We ran harmonic transition-state theory on rev-vdW-DF2 on Hf(HI)(NH)* → Hf(NH)* + HI* on Hf/N-terminated HfN(100) (remark: this method missed its lab check on barriers; the program warned about an electronic state; freeing the products takes more than this barrier; a reactant or product has no intact minimum; further bonds break past the saddle) and found that its log10(kf/s⁻¹) at 200 °C is 8.5, its log10(kf/s⁻¹) at 300 °C is 9.2 and its log10(kf/s⁻¹) at 400 °C is 9.7.
We ran ωB97M-V/SMD//B3LYP-D4 on the fourth transition state in the aqueous cleavage of the Ge-O bond of GeF3-OSiH3 (a cluster model of SiGe's oxide) by HCl (3 further explicit waters, etchant at 1 mol/L, its parts already together, associative path; at this point: H transfer) and found that its Ge–O(leaving group) Wiberg bond index is 0.34, its IAO charge on the central Ge atom is 1.68 e and its IAO charge q(O) of the leaving atom is -0.79 e.
When HF adsorbed on the Al/Ni termination of NiAl(110) is calculated with detailed balance with unit sticking on optB88-vdW//rev-vdW-DF2 (remark: the same calculation in rev-vdW-DF2 missed its lab check on binding energies), the log10 of the desorption rate constant in s⁻¹ at 200 °C is 11.6, the log10 of the desorption rate constant in s⁻¹ at 300 °C is 11.9 and the log10 of the desorption rate constant in s⁻¹ at 400 °C is 12.1.
When the loss of Cl⁻ from BHFCl on gas-phase electron attachment to leave neutral BHF is calculated with ωB97M-V//ωB97X-D3(BJ) (remark: not checked against measurements), the thermodynamic threshold (T = 0 K) is 1.80 eV.
When gaseous HfF3(NH2) (name: amidotrifluorohafnium) is calculated with ωB97X-D3(BJ), the vibrational zero-point energy is 0.821 eV, the smallest harmonic wavenumber is 47 cm-1 and the highest vibrational frequency in the harmonic approximation is 3662 cm-1.
We ran r²SCAN-D4//ωB97X-D3(BJ) on the gas-phase ion-pair formation e⁻ + TaF5(NCMe) → TaF4(NCMe)⁺ + F⁻ + e⁻ (NCMe: acetonitrile) (remark: not checked against measurements) and found that its thermodynamic threshold (T = 0 K) is 8.96 eV.
When the NH3-assisted hydrolysis of the Si–Si bond in the silicon cluster model Si(SiH3)2(OH)-SiH3 in aqueous solution (3 further explicit waters, etchant at 1 mol/L, associative path) is calculated with ωB97M-V/SMD//B3LYP-D4 (remark: this method missed its lab check; the change with temperature is unreliable; rough, as its top isn't a saddle), the largest free energy barrier at 80 °C measured from the reactants or any preceding minimum is 83.5 kJ/mol and the base-10 logarithm of the per-bond Eyring rate in s⁻¹ at 80 °C and an etchant concentration of 1 mol L⁻¹ is 0.5.
When the gas-phase insertion pathway from SiHCl3 + SiH2 to SiH3SiCl3 is calculated with ωB97M-V//ωB97X-D3(BJ) (remark: this method missed its lab check on activation energies; part of the path wasn't followed, so the barrier may be higher), the singlet TS enthalpy at 298 K with respect to the isolated reactants (step 2 of 2) is -19.4 kJ/mol.
When a dangling bond of Ge3≡Ge• type near the Ge(001)/GeO2 interface (0.9 Å into the Ge from interface 1, total charge -1, reaction: Ge-H + H in a bond of the channel → bare Ge + H2) is calculated with HSE06 + transition-state theory with a kT/h prefactor (remark: one path at one site in one model; the bonds that change differ from those named; not checked against measurements), the log10 kf (kf in s⁻¹, ZPE-corrected) at 125 °C is 7.2, the log10 kf (kf in s⁻¹, ZPE-corrected) at 400 °C is 9.7, the log10 of the backward rate constant in s⁻¹, including ZPE correction, at 125 °C is -7.5 and the log10 of the backward rate constant in s⁻¹, including ZPE correction, at 400 °C is 1.1.
We ran r²SCAN+rVV10 on AsH3/C54-TiSi2(001), clean surface (coverage 0.64 per nm², reacted: split into AsH2 (on Si and Ti) and H (on Si and Ti), 1 As-H bond opened) (remark: not checked against measurements; the thin slab distorts; the surface is metastable, as it has a lower form; other products may be lower) and found that its reactive adsorption energy from the gas (negative if exothermic) is -1.38 eV.
We ran r²SCAN (VASP) on substitutional Hf solute on the Al site at a coherent (111) twin boundary in Al [Fm-3m, no. 225] and found that its Q_Bader(Hf), site nearest the fault plane is 0.6 e, its minimum Hf–Al separation for the site nearest the fault plane is 2.854 angstrom, its off-center displacement of Hf at the site closest to the fault plane is 0.00 angstrom, its Bader charge on Hf in the bulk-like region far from the fault is 0.6 e, its smallest hafnium–aluminum separation well away from the fault is 2.852 angstrom and its distance of the Hf atom from its ideal site in the bulk-like region far from the fault is 0.00 angstrom.
When the gas-phase dissociation WOCl4(PMe3)⁻ → WOCl3(PMe3)⁻ + Cl is calculated with ωB97M-V//ωB97X-D3(BJ) (remark: not checked against measurements; far from the other functionals), the dissociation energy D_0 is 3.63 eV.
We ran ωB97M-V//r²SCAN+rVV10 on the reaction Cl* + H* → HCl(g) (recombinative desorption) at neighbouring atoms of two dimers in one row (Si-Cl and Si-H) on otherwise H-passivated Si(001) 2×1 strained −1.5% in plane (2.29 nm² cell) (remark: not checked against measurements) and found that its reaction energy ΔEr to the isolated products is 3.54 eV.
When non-defect O atom near the interface of a-InGaZn4O7 with an a-HfO2 overlayer (5.4 Å into the amorphous HfO2 from interface 1, total charge +1, reaction: O-H → H on another O, sought towards the channel's middle) is calculated with r2SCAN (remark: one path at one site in one model; the start is hardly a minimum; not checked against measurements), the ETS − EIS is 0.02 eV and the reaction energy ΔEr (EFS − EIS) is -0.70 eV.
We ran ωB97M-V//PBE0-D3(BJ) on the gas-phase reaction Sn(NMe2)4 + H2O → Sn(NMe2)3(OH) + HNMe2 (remark: not checked against measurements) and found that its enthalpy change of the reaction at 298 K is -23.6 kJ/mol, its ΔG (298 K, 1 bar) is -39 kJ/mol, its ΔG (500 K, 1 bar) is -50 kJ/mol and its ΔG (700 K, 1 bar) is -61 kJ/mol.
We ran B2GP-PLYP-D3(BJ)//ωB97X-D3(BJ) on the gas-phase ion-pair formation e⁻ + SiMeI3 → SiMeI2⁺ + I⁻ + e⁻ (remark: not checked against measurements) and found that its thermodynamic threshold (T = 0 K) is 7.03 eV.
We ran r2SCAN on Hf5Sn3 [P63/mcm, no. 193] (r2SCAN structure) and found that its resistivity–mean free path product for transport along a, constant-λ approximation is 35.8 ×10⁻¹⁶ Ω m², its product of bulk resistivity and electron mean free path for current along c, with constant mean free path is 18.0 ×10⁻¹⁶ Ω m² and its product of bulk resistivity and electron mean free path ρ0λ (constant λ, conductivity averaged over directions) is 26.9 ×10⁻¹⁶ Ω m².
When substitutional Br in t-Te (in the growth that favours it most, with chemical potentials relative to the elements of -1.08 eV for Br and 0 eV for Te) is calculated with r²SCAN+rVV10 with HSE06 band edges (remark: an unsure finite-size correction; not checked against measurements), the E_form at the VBM (q = +1) is 0.82 eV, the E_form at the VBM (q = 0) is 1.32 eV, the E_form at the VBM (q = -1) is 1.87 eV and the formation energy for EF in the middle of the band gap is 1.13 eV.
When a Mo interstitial defect in monoclinic HfO2 [P21/c, no. 14] (charge -1, spin 1/2, about C1 symmetry, nucleus: O with 3 Hf at 2.12 to 2.17 Å and 1 Mo at 2.14 Å, 2.14 Å from the atom with the most spin) is calculated with r²SCAN on HSE06 geometries, the electric quadrupole interaction constant eQV_zz/h of O-17 is 2.08 MHz and the atomic spin population (Voronoi partitioning) is 0.043 electrons.
We ran r2SCAN on F on O's site in amorphous In-Ga-Zn oxide (In:Ga:Zn = 1:3:2) (charge -1, as a fluoride ion, with two electrons trapped near it, with F bonded to Ga at 2.10 Å, In at 2.17 Å, Zn at 2.28 Å) (remark: a learned potential made the glass; the ion has left its site, so it's more like an interstitial near a neutral vacancy) and found that its highest harmonic vibrational frequency of the defect atoms (host fixed) is 404 cm-1 and its net charge on that F (Bader partitioning) is -0.81 e.
When an oxygen–silicon divacancy (V_O–V_Si) in Si2N2O [Cmc21, no. 36] (charge 0, spin 1, about C1 symmetry, nucleus: N with 2 Si at 1.69 Å, with the most spin) is calculated with HSE06 (remark: the ground state is unsure), the nitrogen-14 hyperfine interaction tensor eigenvalue closest to zero is 4.75 MHz, the principal component of A(¹⁴N) with the second-largest magnitude is 5.26 MHz, the ¹⁴N hyperfine A-tensor eigenvalue with the largest absolute value is 59.7 MHz and the core contribution to A_iso(¹⁴N) is -17.9 MHz.
When the initial uptake of Mo(CO)6 with no inhibitor on Si(100)-(2×1), with one H on each dimer atom versus amorphous SiO2 with 4.1 OH per nm² (precursor at 10 Pa) is calculated with transition-state theory on r²SCAN+rVV10 (no better than guessing on published processes) (remark: this method missed its lab check on sticking probabilities; first steps on ideal surfaces, not a film's selectivity; one patch of a glass that a learned potential made; the slab has a lower form; this approach missed its lab check on selectivity), the log10 uptake rate ratio (H-terminated Si/SiO2) at 150 °C is -6.5, the log10 uptake rate ratio (H-terminated Si/SiO2) at 250 °C is -5.0 and the log10 uptake rate ratio (H-terminated Si/SiO2) at 350 °C is -4.0.
When a P interstitial defect in Dy2O3 [Ia-3, no. 206] is calculated with DD-RSH-CAM (remark: a lower state may be missing; an unsure finite-size correction; the host's gap may be too wide; this method missed its lab check; 4f levels left out), the (5+/3+) transition level above the valence band is 3.20 eV and the (5+/3+) transition level below the conduction band is 3.53 eV.
When FeB-type HfSi [Pnma] (r2SCAN structure, axes b < c < a) is calculated with r²SCAN + SOC, the resistivity–mean free path product for transport along a, constant-λ approximation is 39.7 ×10⁻¹⁶ Ω m², the ρλ along the b axis at constant λ is 35.2 ×10⁻¹⁶ Ω m², the product of bulk resistivity and electron mean free path for current along c, with constant mean free path is 47.7 ×10⁻¹⁶ Ω m² and the product of bulk resistivity and electron mean free path ρ0λ (constant λ, conductivity averaged over directions) is 40.2 ×10⁻¹⁶ Ω m².